DFT results

PBE+D2 predicts that a sheet of Sb2STe2 has a calculated E<sub>g</sub> of 0.87 eV.